Computed values

Crystal; Case; Method; Remark; Gibbs free energy of activation ΔG‡ at 25 °C for the greatest climb from the reactants or any previously reached minimum [kJ mol⁻¹]
breaking of the Sn-O bond in a cluster model of SnO2, SnF3-OSn(OH)3, on reaction with F⁻ in the aqueous phase; pathway other than the lowest located, new ligand first coordinates at the metal center, 3 additional waters treated explicitly, 1 molar etchant; ωB97M-V/C-PCM//B3LYP-D4; "this method missed its lab check; the metal has fewer neighbors than in many solids, so may react far more easily than its film; the metal may hold too few waters; ωB97M-V's barriers on metals are below measured ones; forms with a further bridge, which can be much lower, were left out"; 95.7